{"formula": "Li2BaSi", "sg": "Pmmn", "case": "neutral Ba interstitial, 32-atom cell", "xc": "PBE", "maximum atomic displacement in the host lattice [angstrom]": 1.564}
{"formula": "Ge5Si7", "sg": "R3", "case": "neutral Ge vacancy (V_Ge) (site 2 of 5), 24-atom cell", "xc": "HSE06", "remark": "doubtful: the moment doesn't fit the electron count, so bands are partly filled on this k-mesh", "calculated E_gap (HOMO-LUMO) [eV]": 0.000, "total spin moment per cell [μ_B]": 1.25, "highest spin moment of any atom [μ_B]": 0.237}
{"formula": "ordered FeGe0.5Si0.5", "sg": "P2_1", "xc": "PET-OMat-S (machine-learned potential)", "frequency of the lowest Γ-point optical mode (negative values denote imaginary frequencies) [cm⁻¹]": 149.8}
{"formula": "TlIn3S4", "sg": "I-42m", "xc": "optB86b-vdW", "remark": "doubtful: the cell and its end members may not have kept one structure", "energy of mixing ΔE_mix (reference states: TlS and InS, both in space group I4/mcm) [meV atom⁻¹]": 95.87}
{"formula": "MgGeN2", "sg": "P3m1", "case": "Ga atom occupying a Ge lattice site (Ga_Ge), 1 in 9", "xc": "PBEsol", "lattice parameter along the a axis [angstrom]": 3.202, "unit cell dimension c [angstrom]": 5.389, "mean distance between the dopant and the closest atom [angstrom]": 1.846, "change in average atomic volume [%]": -0.040}
{"formula": "TiSnS4", "case": "(110) thin film, about 8 Å thick (on the ordered crystal's own axes), with Se for the outermost S", "xc": "r2SCAN", "conduction band minimum below the vacuum level [eV]": 5.5}
{"formula": "hcp Re", "case": "neutral Re self-interstitial (Re_i), 48-atom cell", "xc": "PBEsol", "electronic DOS in a window of about ±0.4 eV centered on the Fermi energy [states/eV per atom]": 0.732}
{"formula": "GaInAsBi", "sg": "P3m1", "case": "(11-20) surface, 6.5 Å film", "xc": "HSE03", "ionization potential [eV]": 4.9}
{"formula": "TaMo", "sg": "Cmmm", "xc": "PBE", "enthalpy of formation [eV/atom]": -0.1}
{"formula": "ordered Ga0.875Al0.125As", "sg": "Pm", "case": "neutral As vacancy (V_As) (site 5 of 6), 32-atom cell, from the pure elements", "xc": "SevenNet-l3i5+D3(BJ) (machine-learned potential)", "formation energy E_f [eV]": 2.7}
{"formula": "AgPS3", "sg": "C2/m", "xc": "PBE+D3(BJ)", "electron effective mass m* [m₀]": 2.49}
{"formula": "Al2AsSb", "sg": "P3m1", "case": "(11-20) surface, 8.4 Å film", "xc": "PBEsol", "conduction band minimum below the vacuum level [eV]": 3.9}
{"formula": "NaNCO", "sg": "R3m", "case": "(11-20) facet, 8.6 Å film", "xc": "PBEsol", "conduction band minimum below the vacuum level [eV]": 1.6}
{"formula": "ordered Ga0.2Al0.8Sb", "sg": "Imm2", "case": "(100) facet, 8.7 Å film", "xc": "r2SCAN", "ionization potential [eV]": 5.0}
{"formula": "SnO2", "sg": "P3_221", "case": "(0001) facet, 10.6 Å film", "xc": "SCAN", "conduction band minimum below the vacuum level [eV]": 5.8, "measured": "SnO2 (P42/mnm): electron affinity = 4.8 eV"}
{"formula": "MgSnO2", "sg": "Pm", "xc": "LDA", "calculated largest eigenvalue gap in the neighborhood of the Fermi level [eV]": 1.821, "calculated E_gap (HOMO-LUMO) [eV]": 1.821}